DFT results

At the r2SCAN+rVV10 level, Bi2 Mg1 Sr1 (space group I4/mmm, #139) shows a density of 6.98 g/cm3, an energy above the convex hull of competing phases of 12 meV/atom, a cohesive energy per atom of 2.94 eV per atom and an electronic density of states at the Fermi level N(E_F) of 0.20 per eV per atom.

According to DFT (r2SCAN), Nb3 Re1 (space group Fm3̄m, #225) has a phonon-limited resistivity at room temperature along the most conductive direction (r2SCAN) of 6.54 μΩ-cm, a ρ_max/ρ_min over crystal directions in r2SCAN of 1, an electron-phonon resistivity at 77 K in the Ziman approximation of 0.82 μΩ-cm, a r2SCAN phonon-limited TCR at room temperature of 0.37 % per K, an electron transport lifetime τ_tr at room temperature (Drude model, r2SCAN) of 12.3 fs and an unscreened plasma frequency ω_p from the r²SCAN functional of 7.82 eV.